Within BEEF-vdW, a neutral francium vacancy defect in FrBe₂BO₃F₂ (space group R32) (36-atom supercell, referenced to the pure elements) (remark: doubtful: it includes the strain energy of another functional's geometry) is found to have an E_form of 6.06 eV.
Within HISS+SOC, the (110) surface of cesium hexafluorotitanate (Cs₂TiF₆) (space group Fm-3m) (film thickness 9.5 Å) is found to have a computed lowest direct bandgap of 8.093 eV.
Within r²SCAN, the (0001) surface of scandium aluminum silicide ScAl₂Si₂ (space group P-3m1) (film thickness 6.2 Å) is found to have an electronic density of states near the Fermi level (within about 0.2 eV) of 0.476 states/eV per atom.
Sn₆Te₃Se₂ (space group C2/m) was studied in GGA-PBEsol (remark: doubtful: the cell and its end members may not have kept one structure), where its energy of mixing ΔE_mix (reference states: Sn₆Se₅ and Sn₆Te₅, both in space group C2/m) equals -3.083 meV atom⁻¹.
Within r²SCAN+rVV10, a neutral manganese vacancy defect in Cu₂MnSiS₄ (space group I-42m) (32-atom supercell, referenced to the pure elements) is found to have an E_form of 2.65 eV.
A film, in (100) orientation, of intermetallic PdAu₄Ag₃ (t_film ≈ 10 Å, surface ∥ parent {110}_tet, Cu replacing the outermost Ag) was studied in optB88-vdW, where its electronic density of states near the Fermi level (within about 0.2 eV) equals 0.287 states/eV per atom.
Within GGA-PBEsol, the intermetallic Zr₂RuZn (110) surface (space group P4/mmm) (film thickness 11.5 Å) is found to have a workfunction of 4.11 eV.
A neutral gold-on-silver antisite in intermetallic Au₄AgZn₂Al (space group R-3m) (periodic cell with 32 atoms) was studied in GGA-PBEsol, where its electronic density of states near the Fermi level (within about 0.4 eV) equals 0.269 states/eV per atom.
The (100) surface of MgZn2Te3 (space group I-4m2) (8.7 Å film) was studied in HISS, where its VBM depth below vacuum equals 6.22 eV.
Within GGA-PBEsol, intermetallic Ti₃Fe₄Ga (space group P4/mmm) is found to have a formation energy per atom of -0.43 eV atom⁻¹.
Within GGA-PBEsol, Nb3W3Mo2 (space group Immm) is found to have a formation energy per atom of -0.09 eV atom⁻¹.
Within MGGAC, a film, in (11-20) orientation, of lanthanum palladium copper oxide La₂PdCuO₆ (ca. 8 Å thick) is found to have an electronic density of states near the Fermi level (within about 0.2 eV) of 0.179 states/eV per atom, an electron spin polarization in an energy window around E_F of 14.08 % and a largest local magnetic moment (spin contribution) of 0.403 Bohr magnetons.